Calculated properties

Ca2Ir (C2/m)
functional: r2SCAN
optical absorption per unit volume of a small spherical particle in water between 400 and 700 nm: 20 μm²/μm³
optical absorption per unit volume of a small spherical particle in water between 700 and 1350 nm: 6.8 μm²/μm³

NiRuCuGe (F-43m, cubic)
functional: r2SCAN
optical absorption per unit volume of a small spherical particle in water between 400 and 700 nm: 16 μm²/μm³
optical absorption per unit volume of a small spherical particle in water between 700 and 1350 nm: 5.4 μm²/μm³

Ti2MnAl (P4/mmm, tetragonal)
functional: r2SCAN
optical absorption per unit volume of a small spherical particle in water between 400 and 700 nm: 7.3 μm²/μm³
optical absorption per unit volume of a small spherical particle in water between 700 and 1350 nm: 2.9 μm²/μm³

LaRh2B2N (I4/mmm, tetragonal)
functional: r2SCAN
optical absorption per unit volume of a small spherical particle in water between 400 and 700 nm: 12 μm²/μm³
optical absorption per unit volume of a small spherical particle in water between 700 and 1350 nm: 5.3 μm²/μm³